Relaxed structures from a DFT study of Ge3N4 (P63/m); β-Si3N4-type structure, in tension along [2-1-10]

They can include metastable forms, forms that only their symmetry keeps from distorting, and reference structures, such as a clean host or a free molecule. Many lattices were held, and may come from another functional.

The crystal (Ge3N4), relaxed in r2SCAN with its tensile strain held at 1% and its other strains free:
{"group": "P2_1/m", "cell": {"a": 8.048, "b": 3.084, "c": 8.05, "beta": 119.27}, "sites": [["Ge", "2e", 0.1701, 0.75, 0.7678], ["Ge", "2e", 0.2365, 0.75, 0.4083], ["Ge", "2e", 0.4087, 0.25, 0.1723], ["N", "2e", 0.0264, 0.25, 0.6995], ["N", "2e", 0.306, 0.25, 0.3335], ["N", "2e", 0.3314, 0.75, 0.0287], ["N", "2e", 0.3321, 0.75, 0.6677]]}

The crystal (Ge3N4), relaxed in r2SCAN with its tensile strain held at 2.5% and its other strains free:
{"group": "P2_1/m", "cell": {"a": 8.036, "b": 3.079, "c": 8.039, "beta": 118.17}, "sites": [["Ge", "2e", 0.1695, 0.75, 0.7716], ["Ge", "2e", 0.2367, 0.75, 0.4104], ["Ge", "2e", 0.411, 0.25, 0.1738], ["N", "2e", 0.0257, 0.25, 0.7027], ["N", "2e", 0.3086, 0.25, 0.3368], ["N", "2e", 0.3313, 0.75, 0.669], ["N", "2e", 0.3322, 0.75, 0.0301]]}

The crystal (Ge3N4), relaxed in r2SCAN with its tensile strain held at 5% and its other strains free:
{"group": "P2_1/m", "cell": {"a": 8.017, "b": 3.072, "c": 8.027, "beta": 116.35}, "sites": [["Ge", "2e", 0.1686, 0.75, 0.7781], ["Ge", "2e", 0.2369, 0.75, 0.4135], ["Ge", "2e", 0.4151, 0.25, 0.176], ["N", "2e", 0.0244, 0.25, 0.7079], ["N", "2e", 0.3124, 0.25, 0.3418], ["N", "2e", 0.3298, 0.75, 0.671], ["N", "2e", 0.3337, 0.75, 0.0325]]}

The crystal (Ge3N4), relaxed in r2SCAN with its tensile strain held at 7.5% and its other strains free:
{"group": "P2_1/m", "cell": {"a": 7.996, "b": 3.065, "c": 8.019, "beta": 114.52}, "sites": [["Ge", "2e", 0.1673, 0.75, 0.7834], ["Ge", "2e", 0.2374, 0.75, 0.4168], ["Ge", "2e", 0.4177, 0.25, 0.177], ["N", "2e", 0.0227, 0.25, 0.7124], ["N", "2e", 0.3156, 0.25, 0.3462], ["N", "2e", 0.3293, 0.75, 0.6734], ["N", "2e", 0.3345, 0.75, 0.034]]}

The crystal (Ge3N4), relaxed in r2SCAN with its tensile strain held at 10% and its other strains free:
{"group": "P2_1/m", "cell": {"a": 7.976, "b": 3.06, "c": 8.018, "beta": 112.7}, "sites": [["Ge", "2e", 0.1657, 0.75, 0.7875], ["Ge", "2e", 0.2378, 0.75, 0.4199], ["Ge", "2e", 0.4196, 0.25, 0.1775], ["N", "2e", 0.0209, 0.25, 0.7158], ["N", "2e", 0.3182, 0.25, 0.3499], ["N", "2e", 0.3291, 0.75, 0.6757], ["N", "2e", 0.3345, 0.75, 0.0351]]}

The crystal (Ge3N4), relaxed in r2SCAN with its tensile strain held at 12.5% and its other strains free:
{"group": "P2_1/m", "cell": {"a": 7.967, "b": 3.057, "c": 8.024, "beta": 110.93}, "sites": [["Ge", "2e", 0.1644, 0.75, 0.791], ["Ge", "2e", 0.2376, 0.75, 0.4222], ["Ge", "2e", 0.4213, 0.25, 0.1773], ["N", "2e", 0.0198, 0.25, 0.7191], ["N", "2e", 0.3195, 0.25, 0.3525], ["N", "2e", 0.3292, 0.75, 0.6776], ["N", "2e", 0.335, 0.75, 0.0362]]}

The crystal (Ge3N4), relaxed in r2SCAN with its tensile strain held at 15% and its other strains free:
{"group": "P2_1/m", "cell": {"a": 7.963, "b": 3.053, "c": 8.028, "beta": 109.18}, "sites": [["Ge", "2e", 0.1632, 0.75, 0.7935], ["Ge", "2e", 0.2379, 0.75, 0.4244], ["Ge", "2e", 0.4229, 0.25, 0.1764], ["N", "2e", 0.0186, 0.25, 0.7218], ["N", "2e", 0.3205, 0.25, 0.3543], ["N", "2e", 0.3297, 0.75, 0.6794], ["N", "2e", 0.3362, 0.75, 0.0364]]}

The crystal (Ge3N4), relaxed in r2SCAN with its tensile strain held at 17.5% and its other strains free:
{"group": "P2_1/m", "cell": {"a": 7.962, "b": 3.052, "c": 8.03, "beta": 107.4}, "sites": [["Ge", "2e", 0.0748, 0.75, 0.8256], ["Ge", "2e", 0.2606, 0.25, 0.5732], ["Ge", "2e", 0.339, 0.25, 0.2045], ["N", "2e", 0.1613, 0.25, 0.9639], ["N", "2e", 0.1702, 0.25, 0.3191], ["N", "2e", 0.178, 0.75, 0.6447], ["N", "2e", 0.4827, 0.75, 0.2751]]}

The crystal (Ge3N4), relaxed in r2SCAN with its tensile strain held at 20% and its other strains free:
{"group": "P2_1/m", "cell": {"a": 7.979, "b": 3.051, "c": 7.992, "beta": 105.48}, "sites": [["Ge", "2e", 0.1573, 0.75, 0.7959], ["Ge", "2e", 0.2417, 0.75, 0.4269], ["Ge", "2e", 0.4311, 0.25, 0.1707], ["N", "2e", 0.0154, 0.25, 0.7287], ["N", "2e", 0.3237, 0.25, 0.3535], ["N", "2e", 0.3281, 0.75, 0.6805], ["N", "2e", 0.3448, 0.75, 0.0338]]}

The crystal (Ge3N4), relaxed in r2SCAN with its tensile strain held at 18.75% and its other strains free:
{"group": "P2_1/m", "cell": {"a": 7.969, "b": 3.05, "c": 8.023, "beta": 106.5}, "sites": [["Ge", "2e", 0.1599, 0.75, 0.7957], ["Ge", "2e", 0.2402, 0.75, 0.4275], ["Ge", "2e", 0.4267, 0.25, 0.1729], ["N", "2e", 0.0168, 0.25, 0.7261], ["N", "2e", 0.3224, 0.25, 0.355], ["N", "2e", 0.3299, 0.75, 0.6812], ["N", "2e", 0.3407, 0.75, 0.0354]]}

The crystal (Ge3N4), relaxed in r2SCAN with its tensile strain held at 22.5% and its other strains free, with forces of up to 0.12 eV/Å left:
{"group": "P2_1/m", "cell": {"a": 7.726, "b": 3.078, "c": 8.0, "beta": 102.27}, "sites": [["Ge", "2e", 0.1544, 0.75, 0.4631], ["Ge", "2e", 0.2218, 0.75, 0.8592], ["Ge", "2e", 0.4055, 0.25, 0.246], ["N", "2e", 0.0062, 0.25, 0.3615], ["N", "2e", 0.2712, 0.25, 0.997], ["N", "2e", 0.3255, 0.75, 0.3267], ["N", "2e", 0.342, 0.75, 0.6867]]}

The crystal (Ge3N4), relaxed in r2SCAN with its tensile strain held at 21.25% and its other strains free:
{"group": "P2_1/m", "cell": {"a": 7.703, "b": 3.079, "c": 7.991, "beta": 103.02}, "sites": [["Ge", "2e", 0.1556, 0.75, 0.4634], ["Ge", "2e", 0.2195, 0.75, 0.8573], ["Ge", "2e", 0.4044, 0.25, 0.2453], ["N", "2e", 0.0065, 0.25, 0.3616], ["N", "2e", 0.2693, 0.25, 0.9957], ["N", "2e", 0.3252, 0.75, 0.326], ["N", "2e", 0.3418, 0.75, 0.6869]]}

The crystal (Ge3N4), relaxed in r2SCAN with its tensile strain held at 20% and its other strains free:
{"group": "P2_1/m", "cell": {"a": 7.686, "b": 3.079, "c": 7.99, "beta": 103.86}, "sites": [["Ge", "2e", 0.1563, 0.75, 0.4619], ["Ge", "2e", 0.2175, 0.75, 0.8544], ["Ge", "2e", 0.4029, 0.25, 0.2435], ["N", "2e", 0.0061, 0.25, 0.3621], ["N", "2e", 0.2672, 0.25, 0.9935], ["N", "2e", 0.3232, 0.75, 0.3235], ["N", "2e", 0.3424, 0.75, 0.6869]]}

The crystal (Ge3N4), relaxed in r2SCAN with its tensile strain held at 19.38% and its other strains free:
{"group": "P2_1/m", "cell": {"a": 7.978, "b": 3.05, "c": 8.02, "beta": 106.08}, "sites": [["Ge", "2e", 0.1597, 0.75, 0.7956], ["Ge", "2e", 0.2404, 0.75, 0.4275], ["Ge", "2e", 0.4276, 0.25, 0.1722], ["N", "2e", 0.017, 0.25, 0.7266], ["N", "2e", 0.3223, 0.25, 0.3546], ["N", "2e", 0.33, 0.75, 0.6811], ["N", "2e", 0.3421, 0.75, 0.0348]]}

The crystal (Ge3N4), relaxed in r2SCAN with its tensile strain held at 19.69% and its other strains free:
{"group": "P2_1/m", "cell": {"a": 7.977, "b": 3.052, "c": 8.006, "beta": 105.77}, "sites": [["Ge", "2e", 0.1586, 0.75, 0.7957], ["Ge", "2e", 0.2411, 0.75, 0.4276], ["Ge", "2e", 0.429, 0.25, 0.1717], ["N", "2e", 0.0165, 0.25, 0.727], ["N", "2e", 0.3227, 0.25, 0.3541], ["N", "2e", 0.3293, 0.75, 0.681], ["N", "2e", 0.3428, 0.75, 0.0347]]}

The crystal (Ge3N4), relaxed in PBEsol with its tensile strain held at 1% and its other strains free:
{"group": "P2_1/m", "cell": {"a": 8.043, "b": 3.079, "c": 8.044, "beta": 119.26}, "sites": [["Ge", "2e", 0.0912, 0.75, 0.3293], ["Ge", "2e", 0.2622, 0.25, 0.0918], ["Ge", "2e", 0.3311, 0.25, 0.7341], ["N", "2e", 0.1676, 0.25, 0.8324], ["N", "2e", 0.1687, 0.25, 0.473], ["N", "2e", 0.1931, 0.75, 0.1671], ["N", "2e", 0.4748, 0.75, 0.802]]}

The crystal (Ge3N4), relaxed in PBEsol with its tensile strain held at 2.5% and its other strains free:
{"group": "P2_1/m", "cell": {"a": 8.03, "b": 3.075, "c": 8.033, "beta": 118.16}, "sites": [["Ge", "2e", 0.0883, 0.75, 0.3277], ["Ge", "2e", 0.2616, 0.25, 0.0895], ["Ge", "2e", 0.3318, 0.25, 0.7299], ["N", "2e", 0.1675, 0.25, 0.4714], ["N", "2e", 0.1689, 0.25, 0.8312], ["N", "2e", 0.1899, 0.75, 0.1635], ["N", "2e", 0.4758, 0.75, 0.7984]]}

The crystal (Ge3N4), relaxed in PBEsol with its tensile strain held at 5% and its other strains free:
{"group": "P2_1/m", "cell": {"a": 8.004, "b": 3.067, "c": 8.016, "beta": 116.28}, "sites": [["Ge", "2e", 0.1669, 0.75, 0.7766], ["Ge", "2e", 0.2391, 0.75, 0.4139], ["Ge", "2e", 0.4157, 0.25, 0.1743], ["N", "2e", 0.0226, 0.25, 0.7072], ["N", "2e", 0.3145, 0.25, 0.3419], ["N", "2e", 0.3296, 0.75, 0.6711], ["N", "2e", 0.3339, 0.75, 0.0308]]}

The crystal (Ge3N4), relaxed in PBEsol with its tensile strain held at 7.5% and its other strains free:
{"group": "P2_1/m", "cell": {"a": 7.981, "b": 3.062, "c": 8.009, "beta": 114.45}, "sites": [["Ge", "2e", 0.0816, 0.75, 0.3244], ["Ge", "2e", 0.2608, 0.25, 0.0829], ["Ge", "2e", 0.3344, 0.25, 0.7176], ["N", "2e", 0.1655, 0.25, 0.4674], ["N", "2e", 0.1712, 0.25, 0.8266], ["N", "2e", 0.1823, 0.75, 0.1535], ["N", "2e", 0.4791, 0.75, 0.788]]}

The crystal (Ge3N4), relaxed in PBEsol with its tensile strain held at 10% and its other strains free:
{"group": "P2_1/m", "cell": {"a": 7.964, "b": 3.057, "c": 8.009, "beta": 112.64}, "sites": [["Ge", "2e", 0.1647, 0.75, 0.7871], ["Ge", "2e", 0.2392, 0.75, 0.4197], ["Ge", "2e", 0.4208, 0.25, 0.1759], ["N", "2e", 0.0196, 0.25, 0.7161], ["N", "2e", 0.3201, 0.25, 0.3499], ["N", "2e", 0.3285, 0.75, 0.6754], ["N", "2e", 0.3355, 0.75, 0.0339]]}

The crystal (Ge3N4), relaxed in PBEsol with its tensile strain held at 12.5% and its other strains free:
{"group": "P2_1/m", "cell": {"a": 7.956, "b": 3.052, "c": 8.002, "beta": 110.82}, "sites": [["Ge", "2e", 0.0768, 0.75, 0.8244], ["Ge", "2e", 0.2608, 0.25, 0.5781], ["Ge", "2e", 0.3369, 0.25, 0.2098], ["N", "2e", 0.1634, 0.25, 0.9657], ["N", "2e", 0.1715, 0.25, 0.3228], ["N", "2e", 0.1782, 0.75, 0.6478], ["N", "2e", 0.4818, 0.75, 0.2806]]}

The crystal (Ge3N4), relaxed in PBEsol with its tensile strain held at 15% and its other strains free:
{"group": "P2_1/m", "cell": {"a": 7.954, "b": 3.048, "c": 7.998, "beta": 109.03}, "sites": [["Ge", "2e", 0.1615, 0.75, 0.2921], ["Ge", "2e", 0.2391, 0.75, 0.9233], ["Ge", "2e", 0.4251, 0.25, 0.674], ["N", "2e", 0.0171, 0.25, 0.2214], ["N", "2e", 0.3222, 0.25, 0.8528], ["N", "2e", 0.3291, 0.75, 0.1786], ["N", "2e", 0.3379, 0.75, 0.5337]]}

The crystal (Ge3N4), relaxed in PBEsol with its tensile strain held at 17.5% and its other strains free, with forces of up to 0.11 eV/Å left:
{"group": "P2_1/m", "cell": {"a": 7.658, "b": 3.077, "c": 7.968, "beta": 105.5}, "sites": [["Ge", "2e", 0.1588, 0.75, 0.4618], ["Ge", "2e", 0.2127, 0.75, 0.8515], ["Ge", "2e", 0.4005, 0.25, 0.2419], ["N", "2e", 0.007, 0.25, 0.3624], ["N", "2e", 0.2623, 0.25, 0.9922], ["N", "2e", 0.3243, 0.75, 0.3238], ["N", "2e", 0.3419, 0.75, 0.6884]]}

The crystal (Ge3N4), relaxed in PBEsol with its tensile strain held at 16.25% and its other strains free:
{"group": "P2_1/m", "cell": {"a": 7.952, "b": 3.049, "c": 7.997, "beta": 108.12}, "sites": [["Ge", "2e", 0.073, 0.75, 0.3268], ["Ge", "2e", 0.26, 0.25, 0.0759], ["Ge", "2e", 0.3394, 0.25, 0.7066], ["N", "2e", 0.1602, 0.25, 0.4664], ["N", "2e", 0.1714, 0.25, 0.8211], ["N", "2e", 0.1766, 0.75, 0.1465], ["N", "2e", 0.4836, 0.75, 0.7765]]}

The crystal (Ge3N4), relaxed in PBEsol with its tensile strain held at 16.88% and its other strains free:
{"group": "P2_1/m", "cell": {"a": 7.956, "b": 3.047, "c": 7.984, "beta": 107.62}, "sites": [["Ge", "2e", 0.0718, 0.75, 0.328], ["Ge", "2e", 0.2595, 0.25, 0.0757], ["Ge", "2e", 0.3406, 0.25, 0.7067], ["N", "2e", 0.1592, 0.25, 0.4674], ["N", "2e", 0.1714, 0.25, 0.8208], ["N", "2e", 0.1763, 0.75, 0.1471], ["N", "2e", 0.4844, 0.75, 0.7762]]}

The crystal (Ge3N4), relaxed in PBEsol with its tensile strain held at 17.19% and its other strains free:
{"group": "P2_1/m", "cell": {"a": 7.954, "b": 3.049, "c": 7.978, "beta": 107.36}, "sites": [["Ge", "2e", 0.0703, 0.75, 0.3283], ["Ge", "2e", 0.2594, 0.25, 0.0762], ["Ge", "2e", 0.3409, 0.25, 0.7063], ["N", "2e", 0.1577, 0.25, 0.4677], ["N", "2e", 0.1723, 0.25, 0.8215], ["N", "2e", 0.1759, 0.75, 0.1476], ["N", "2e", 0.4844, 0.75, 0.7749]]}

The crystal (Ge3N4), relaxed in PBEsol with its tensile strain held at 17.19% and its other strains free:
{"group": "P2_1/m", "cell": {"a": 7.665, "b": 3.075, "c": 7.973, "beta": 105.79}, "sites": [["Ge", "2e", 0.0997, 0.75, 0.2574], ["Ge", "2e", 0.2833, 0.25, 0.6484], ["Ge", "2e", 0.342, 0.25, 0.0392], ["N", "2e", 0.1573, 0.25, 0.8131], ["N", "2e", 0.1776, 0.25, 0.1772], ["N", "2e", 0.2328, 0.75, 0.5084], ["N", "2e", 0.4937, 0.75, 0.1384]]}

The crystal (Ge3N4), relaxed in RPBE with its tensile strain held at 1% and its other strains free:
{"group": "P2_1/m", "cell": {"a": 8.167, "b": 3.128, "c": 8.168, "beta": 119.27}, "sites": [["Ge", "2e", 0.1712, 0.75, 0.7685], ["Ge", "2e", 0.2349, 0.75, 0.4077], ["Ge", "2e", 0.4081, 0.25, 0.173], ["N", "2e", 0.0278, 0.25, 0.7005], ["N", "2e", 0.3042, 0.25, 0.333], ["N", "2e", 0.3313, 0.75, 0.0296], ["N", "2e", 0.3324, 0.75, 0.6675]]}

The crystal (Ge3N4), relaxed in RPBE with its tensile strain held at 2.5% and its other strains free:
{"group": "P2_1/m", "cell": {"a": 8.155, "b": 3.123, "c": 8.158, "beta": 118.18}, "sites": [["Ge", "2e", 0.1704, 0.75, 0.7723], ["Ge", "2e", 0.2357, 0.75, 0.4098], ["Ge", "2e", 0.4108, 0.25, 0.1744], ["N", "2e", 0.0268, 0.25, 0.7039], ["N", "2e", 0.3074, 0.25, 0.3365], ["N", "2e", 0.3313, 0.75, 0.6688], ["N", "2e", 0.3324, 0.75, 0.031]]}

The crystal (Ge3N4), relaxed in RPBE with its tensile strain held at 5% and its other strains free:
{"group": "P2_1/m", "cell": {"a": 8.136, "b": 3.116, "c": 8.146, "beta": 116.36}, "sites": [["Ge", "2e", 0.1691, 0.75, 0.7781], ["Ge", "2e", 0.2364, 0.75, 0.4131], ["Ge", "2e", 0.4145, 0.25, 0.1761], ["N", "2e", 0.0251, 0.25, 0.7091], ["N", "2e", 0.3116, 0.25, 0.3416], ["N", "2e", 0.3301, 0.75, 0.6709], ["N", "2e", 0.3336, 0.75, 0.0329]]}

The crystal (Ge3N4), relaxed in RPBE with its tensile strain held at 7.5% and its other strains free:
{"group": "P2_1/m", "cell": {"a": 8.119, "b": 3.11, "c": 8.142, "beta": 114.57}, "sites": [["Ge", "2e", 0.1678, 0.75, 0.783], ["Ge", "2e", 0.2367, 0.75, 0.416], ["Ge", "2e", 0.4171, 0.25, 0.177], ["N", "2e", 0.0235, 0.25, 0.7132], ["N", "2e", 0.3145, 0.25, 0.3456], ["N", "2e", 0.3295, 0.75, 0.6732], ["N", "2e", 0.3342, 0.75, 0.0344]]}

The crystal (Ge3N4), relaxed in RPBE with its tensile strain held at 10% and its other strains free:
{"group": "P2_1/m", "cell": {"a": 8.109, "b": 3.106, "c": 8.146, "beta": 112.82}, "sites": [["Ge", "2e", 0.0811, 0.75, 0.3228], ["Ge", "2e", 0.2632, 0.25, 0.0814], ["Ge", "2e", 0.3333, 0.25, 0.7131], ["N", "2e", 0.1652, 0.25, 0.4646], ["N", "2e", 0.1705, 0.25, 0.8248], ["N", "2e", 0.1832, 0.75, 0.1509], ["N", "2e", 0.4779, 0.75, 0.7828]]}

The crystal (Ge3N4), relaxed in RPBE with its tensile strain held at 12.5% and its other strains free:
{"group": "P2_1/m", "cell": {"a": 8.109, "b": 3.103, "c": 8.154, "beta": 111.12}, "sites": [["Ge", "2e", 0.0795, 0.75, 0.3234], ["Ge", "2e", 0.263, 0.25, 0.0793], ["Ge", "2e", 0.3347, 0.25, 0.7103], ["N", "2e", 0.1644, 0.25, 0.4639], ["N", "2e", 0.1705, 0.25, 0.8231], ["N", "2e", 0.1816, 0.75, 0.1487], ["N", "2e", 0.4794, 0.75, 0.7798]]}

The crystal (Ge3N4), relaxed in RPBE with its tensile strain held at 15% and its other strains free:
{"group": "P2_1/m", "cell": {"a": 8.114, "b": 3.101, "c": 8.169, "beta": 109.47}, "sites": [["Ge", "2e", 0.1643, 0.75, 0.7916], ["Ge", "2e", 0.2372, 0.75, 0.4225], ["Ge", "2e", 0.4218, 0.25, 0.1756], ["N", "2e", 0.0201, 0.25, 0.7233], ["N", "2e", 0.3197, 0.25, 0.3533], ["N", "2e", 0.33, 0.75, 0.6784], ["N", "2e", 0.3372, 0.75, 0.0365]]}

The crystal (Ge3N4), relaxed in RPBE with its tensile strain held at 17.5% and its other strains free:
{"group": "P2_1/m", "cell": {"a": 8.131, "b": 3.099, "c": 8.177, "beta": 107.82}, "sites": [["Ge", "2e", 0.1624, 0.75, 0.7928], ["Ge", "2e", 0.2384, 0.75, 0.4242], ["Ge", "2e", 0.4241, 0.25, 0.1738], ["N", "2e", 0.0194, 0.25, 0.7259], ["N", "2e", 0.3212, 0.25, 0.3543], ["N", "2e", 0.33, 0.75, 0.6795], ["N", "2e", 0.3401, 0.75, 0.0365]]}

The crystal (Ge3N4), relaxed in RPBE with its tensile strain held at 20% and its other strains free, with forces of up to 0.10 eV/Å left:
{"group": "P2_1/m", "cell": {"a": 7.833, "b": 3.132, "c": 8.15, "beta": 104.3}, "sites": [["Ge", "2e", 0.0987, 0.75, 0.2545], ["Ge", "2e", 0.2734, 0.25, 0.6438], ["Ge", "2e", 0.3457, 0.25, 0.0386], ["N", "2e", 0.1565, 0.25, 0.8142], ["N", "2e", 0.1785, 0.25, 0.1766], ["N", "2e", 0.2262, 0.75, 0.506], ["N", "2e", 0.4944, 0.75, 0.1365]]}

The crystal (Ge3N4), relaxed in RPBE with its tensile strain held at 18.75% and its other strains free:
{"group": "P2_1/m", "cell": {"a": 8.14, "b": 3.097, "c": 8.175, "beta": 106.97}, "sites": [["Ge", "2e", 0.0744, 0.75, 0.8278], ["Ge", "2e", 0.26, 0.25, 0.5747], ["Ge", "2e", 0.3391, 0.25, 0.2074], ["N", "2e", 0.1581, 0.25, 0.9642], ["N", "2e", 0.1699, 0.25, 0.32], ["N", "2e", 0.1779, 0.75, 0.6458], ["N", "2e", 0.4811, 0.75, 0.2731]]}

The crystal (Ge3N4), relaxed in RPBE with its tensile strain held at 19.38% and its other strains free:
{"group": "P2_1/m", "cell": {"a": 8.15, "b": 3.098, "c": 8.164, "beta": 106.51}, "sites": [["Ge", "2e", 0.0729, 0.75, 0.8288], ["Ge", "2e", 0.2585, 0.25, 0.5738], ["Ge", "2e", 0.3405, 0.25, 0.2077], ["N", "2e", 0.1567, 0.25, 0.9647], ["N", "2e", 0.1702, 0.25, 0.3196], ["N", "2e", 0.1774, 0.75, 0.6463], ["N", "2e", 0.4819, 0.75, 0.2727]]}

The crystal (Ge3N4), relaxed in RPBE with its tensile strain held at 19.69% and its other strains free:
{"group": "P2_1/m", "cell": {"a": 8.152, "b": 3.097, "c": 8.154, "beta": 106.25}, "sites": [["Ge", "2e", 0.0718, 0.75, 0.33], ["Ge", "2e", 0.2575, 0.25, 0.0739], ["Ge", "2e", 0.3414, 0.25, 0.7084], ["N", "2e", 0.1554, 0.25, 0.4659], ["N", "2e", 0.1704, 0.25, 0.8201], ["N", "2e", 0.1768, 0.75, 0.1469], ["N", "2e", 0.4823, 0.75, 0.7726]]}

The crystal (Ge3N4), relaxed in RPBE with its tensile strain held at 19.38% and its other strains free:
{"group": "P2_1/m", "cell": {"a": 7.812, "b": 3.129, "c": 8.142, "beta": 104.6}, "sites": [["Ge", "2e", 0.1548, 0.75, 0.4608], ["Ge", "2e", 0.2229, 0.75, 0.8543], ["Ge", "2e", 0.4003, 0.25, 0.2437], ["N", "2e", 0.0045, 0.25, 0.3627], ["N", "2e", 0.2694, 0.25, 0.9926], ["N", "2e", 0.3205, 0.75, 0.3222], ["N", "2e", 0.3444, 0.75, 0.6868]]}

The crystal (Ge3N4), relaxed in RPBE with its tensile strain held at 19.06% and its other strains free:
{"group": "P2_1/m", "cell": {"a": 8.146, "b": 3.098, "c": 8.167, "beta": 106.73}, "sites": [["Ge", "2e", 0.0735, 0.75, 0.8283], ["Ge", "2e", 0.259, 0.25, 0.5741], ["Ge", "2e", 0.34, 0.25, 0.2076], ["N", "2e", 0.1573, 0.25, 0.9645], ["N", "2e", 0.1701, 0.25, 0.3197], ["N", "2e", 0.1777, 0.75, 0.6462], ["N", "2e", 0.4818, 0.75, 0.273]]}
